Calculated properties

According to PBEsol, the band of the torsion of CH3 bonded to C (one mode per cell) at the reacting site after the step O-H* + SiMe3(NEt2) → O-SiMe2(NEt2)* + CH4 on amorphous SiO2 with 4.1 OH per nm² (1.5 nm² cell) (remark: such values missed their lab check in r2SCAN+rVV10; one small patch, and a learned potential made the glass; the product may have lower forms; less sure, as it couples to atoms that were held) has an ω_harm of 282 cm^-1.